rutile SnO2 (P42/mnm), Ga on Sn's site next to a vacancy of O, charge +2, spin 1/2, about Cs symmetry, nucleus: Sn with 6 O at 2.05 to 2.11 Å, 4.7 Å from the atom with the most spin, mean of 2 alike by r2SCAN on HSE06 geometries (remark: the isotropic part lacks core polarization) => isotropic ¹¹⁹Sn hyperfine coupling a 35.1 MHz, axial ¹¹⁹Sn hyperfine coupling b (A∥ = a + 2b) -1.28 MHz